Computed values

Tl5Bi (C2/m) / r2SCAN+rVV10 / K0: 36 GPa
Sc5N4 (R-3m) / r²SCAN / K0: 154 GPa
La4SnBi2 (I-42d) / r2SCAN+rVV10 / K0: 52 GPa
Cs2NaSbBr6 (Fm-3m) / r2SCAN+rVV10 / K0: 20 GPa
Fe2Co3Ge (P-3m1) / r²SCAN / K0: 206 GPa
W4Mo (I4/m) / r²SCAN / K0: 311 GPa
CaCo2F6 (P-31m) / r2SCAN+U / K0: 83 GPa
Li3PrS3 (R-3) / r²SCAN / K0: 45 GPa
SnBi (I-4m2) / r2SCAN+rVV10 / K0: 54 GPa
high-temperature clinoenstatite (MgSiO3) / r²SCAN / K0: 120 GPa [experimental value: bulk modulus = 104 GPa (clinoenstatite HP-C2/c, high-pressure phase)]
Nb4GaC3 (P6_3/mmc) / r2SCAN+rVV10 / K0: 236 GPa
Ti6C5 (C2/m) / r²SCAN / K0: 215 GPa
ZnSiAsP (Cc) / r²SCAN / K0: 85 GPa
Hg2Cd2ZnTe5 (C2) / r2SCAN+rVV10 / K0: 45 GPa
MnFe4Si3 (Im-3m) / r²SCAN / K0: 268 GPa
SrPtGe (P213) / r2SCAN+rVV10 / K0: 81 GPa